DFT (r2SCAN) gives Cu substituting for Sc at the Σ11 (113)[1-10] symmetric tilt grain boundary in L12 Al3Sc (substituting on the most open Sc site, one solute atom per 1.11 nm²) (remark: not checked against measurements; the solute relaxes over 1 Å off that site) an impurity segregation energy with respect to a substitutional lattice site in bulk Al3Sc (negative if bound) of -0.24 eV.